Calculated properties

Calculations on the (100) facet of orthorhombic GeNbNi2 (Pmmn) (4.0 Å film) with PBE yield a mean distance to the closest neighbouring atom of 2.440 Å, a slab thickness between the outermost nuclei of 2.335 Å and a shortest interatomic distance d_min of 2.435 Å.
Calculations on the (010) facet of orthorhombic ordered Ge0.5Si0.5O2 (Cmmm) (12.4 Å film) with PBE yield a mean distance to the closest neighbouring atom of 1.818 Å, a slab thickness between the outermost nuclei of 11.77 Å and a shortest interatomic distance d_min of 1.716 Å.